Computed values

Compound; Space group; Case; Theory; Plasma frequency of the Drude term [eV]
In11S16; P-4m2, no. 115; -; r2SCAN, from the optical spectrum; 1.91
BaSnSb2; I4/mcm; -; r2SCAN+rVV10, from the optical spectrum; 1.55
ThNiAl; P-62m; -; r2SCAN, from the optical spectrum; 2.76
La2Te; Pnma; wavelength: 633, thickness: 10; r2SCAN+rVV10, from the optical spectrum; 1.80
CaNiIn4; Cmcm, no. 63; -; r2SCAN+rVV10, from the optical spectrum; 5.16
Ca2Ag5; Ibam, no. 72; -; r2SCAN, from the optical spectrum; 4.46
La3Pt4; R-3, no. 148; -; r2SCAN+D4, from the optical spectrum; 2.48
Pd4Se; P-421c, no. 114; -; r2SCAN+rVV10, from the optical spectrum; 2.61
Co2ZnSi; P4/mmm, no. 123; -; r2SCAN, from the optical spectrum; 4.29
SrMg3Ga2; P6/mmm; -; r2SCAN, from the optical spectrum; 5.39
ordered Hf0.5Ti0.5B2; P6/mmm, no. 191; -; r2SCAN, from the optical spectrum; 4.13
IrCu3; Pnma, no. 62; -; r2SCAN, from the optical spectrum; 3.56